Simulation summary

LAK on r2SCAN geometries run on amorphous phase of InGaZnO4 (270 K/ps quench), O atom (bonded to 1 In and 3 Zn at 1.91 to 2.30 Å), defect-free, quenched sample 4 (remark: such values missed their lab check; a learned potential made the glass) finished: oxygen-17 quadrupolar coupling C_Q = 3.34 MHz